Calculated properties

Compound & Space group & Theory & Frequency of the lowest Γ-point optical mode (negative values denote imaginary frequencies) [cm⁻¹] \\
\hline
InZrSc2 & I4/mmm, no. 139 & BEEF-vdW & 126.1 \\
CuPd2Sc3 & P-3m1, no. 164 & MACE-MPA-0 (machine-learned potential) & 54.34 \\
SnHfSc & P4/nmm, no. 129 & PET-OMat-S (machine-learned potential) & 84.49 \\
Sn2GeSi & Ama2 & PET-OMat-S (machine-learned potential) & 19.86 \\